Calculated properties

Compound; Symmetry; Functional; Theoretical smallest direct gap [eV]; experiment
CsI; #225; DFT (PBE); 4.032; CsI (B2 (CsCl-type), Pm-3m): band gap 6.3 eV